Calculated properties

Pb2ZrTiO6 (R3m), Re on Zr's site
functional: DD-RSH-CAM
dNN(Re–O) at q = +3: 1.76 Å
Re displacement from the ideal lattice site, charge state +3: 0.21 Å
dNN(Re–O) at q = +2: 1.74 Å
Re displacement from the ideal lattice site, charge state +2: 0.18 Å
dNN(Re–O) at q = 0: 1.98 Å
Re displacement from the ideal lattice site, charge state 0: 0.18 Å

WO3 (P21/c), Re on W's site
functional: DFT-HSE06
dNN(Re–O) at q = +1: 1.71 Å
Re displacement from the ideal lattice site, charge state +1: 0.05 Å
dNN(Re–O) at q = 0: 1.70 Å
Re displacement from the ideal lattice site, charge state 0: 0.10 Å
dNN(Re–O) at q = -1: 1.70 Å
Re displacement from the ideal lattice site, charge state -1: 0.14 Å